Ta₂NbO₈ (P-1) by r2SCAN → B0 165 GPa